Computed values

We ran DFT (r2SCAN) on tungsten-site iridium in tungstia (WO₃) [P2₁/c, #14] and found that its d_min(Ir–O), q = 0 is 1.82 Å, its off-center distance of the Ir dopant, charge state 0 is 0.17 Å, its d_min(Ir–O), q = -1 is 1.81 Å, its off-center distance of the Ir dopant, charge state -1 is 0.18 Å, its d_min(Ir–O), q = -3 is 1.93 Å and its off-center distance of the Ir dopant, charge state -3 is 0.20 Å.

We ran hybrid DFT (HSE06) on titanium-site iridium in tetragonal perovskite barium metatitanate (remark: the perfect host is probably unstable at 0 K) and found that its d_min(Ir–O), q = 0 is 1.99 Å, its off-center distance of the Ir dopant, charge state 0 is 0.15 Å, its d_min(Ir–O), q = -1 is 2.07 Å and its off-center distance of the Ir dopant, charge state -1 is 0.16 Å.